According to PBE0-D3(BJ)//ωB97X-D3(BJ), gaseous c-C4H2F6 (name: 1,1,2,2,3,3-hexafluorocyclobutane) (remark: not checked against measurements; the ion is at best metastable) has an adiabatic electron affinity (anion strongly elongated) of -0.24 eV and a VDE of the anion (substantial bond elongation) of 2.75 eV. According to r²SCAN-D4//ωB97X-D3(BJ), gaseous CoCp(CO)2 (name: dicarbonyl(cyclopentadienyl)cobalt) (remark: not checked against measurements; the double hybrid and the other functionals disagree) has an EA_ad of 0.64 eV and a vertical photodetachment energy of the anion of 1.25 eV. At the B2GP-PLYP-D3(BJ)//ωB97X-D3(BJ) level, gaseous PtI2 (name: platinum diiodide) (remark: not checked against measurements) shows an EA_ad of 3.51 eV. According to CCSD(T)//ωB97X-D3(BJ), gaseous ZrClBr2 (name: dibromochlorozirconium) (remark: not checked against measurements; a ground state's spin is unsure) has an EA_ad of 1.43 eV and a vertical photodetachment energy of the anion of 1.70 eV.